crystal  space group  theory  result
Hg2GeSiSb4  I-4  DFT (PBEsol)  lowest ω_opt(Γ) (< 0 if imaginary) 20.89 cm⁻¹
PbMn4Ca2Ge3  Amm2  SOGGA  mean density of states in a window of roughly ±0.2 eV centred on EF 0.461 states/eV per atom; DOS spin polarization near EF -2.94 %; maximum local spin moment 2.197 Bohr magnetons